{"compound": "Ti2IrNiGe2", "space_group": "Pmn2_1, #31", "method": "PBE", "bulk modulus B_0 [GPa]": 171}
{"compound": "Cs2Zn2Cl3Br3", "space_group": "P-6m2, #187", "method": "PET-OMAD-S (machine-learned potential)", "bulk modulus B_0 [GPa]": 16}
{"compound": "Mg2Zn2SnSiO8", "space_group": "Imm2", "method": "rigid-ion Morse (force field)", "bulk modulus B_0 [GPa]": 150}
{"compound": "InGa2As2Sb", "space_group": "P3m1, #156", "method": "PBEsol", "bulk modulus B_0 [GPa]": 59}
{"compound": "Zn4TeSSe2", "space_group": "Pm, #6", "method": "PBEsol", "bulk modulus B_0 [GPa]": 63}
{"compound": "YNi2Pt3", "space_group": "Cmmm, #65", "method": "PET-OMat-S (machine-learned potential)", "bulk modulus B_0 [GPa]": 166}
{"compound": "Mo2Se3Te", "space_group": "Pmc2_1, #26", "method": "PET-MAD-S 1.6+D3(BJ) (machine-learned potential)", "bulk modulus B_0 [GPa]": 42}
{"compound": "Sc3AlGa2N6", "space_group": "C2/m, #12", "method": "PBEsol", "bulk modulus B_0 [GPa]": 189}
{"compound": "Ag", "method": "WC", "bulk modulus B_0 [GPa]": 114, "measured": "bulk modulus = 103 GPa (isotropic)"}
{"compound": "B8AsP3Sb4", "space_group": "I-4m2, #119", "method": "MACE-MPA-0 (machine-learned potential)", "bulk modulus B_0 [GPa]": 132}
{"compound": "HfSnGe4Si2O16", "space_group": "C2/m", "method": "MACE-MPA-0 (machine-learned potential)", "bulk modulus B_0 [GPa]": 215}
{"compound": "Al4AsPS3", "space_group": "P-6m2, #187", "method": "PBE", "bulk modulus B_0 [GPa]": 75}
{"compound": "Sn", "space_group": "I4/mmm", "method": "MACE-MPA-0 (machine-learned potential)", "bulk modulus B_0 [GPa]": 34, "measured": "Sn (I41/amd): bulk modulus = 52 GPa"}
{"compound": "InBiPCl", "space_group": "R3m, #160", "method": "SevenNet-l3i5+D3(BJ) (machine-learned potential)", "bulk modulus B_0 [GPa]": 37}
{"compound": "ScInN2", "space_group": "C2/m, #12", "method": "PBEsol", "bulk modulus B_0 [GPa]": 195}
{"compound": "Cs3RbGa4S8", "space_group": "C2, #5", "method": "PET-OMat-S (machine-learned potential)", "bulk modulus B_0 [GPa]": 13}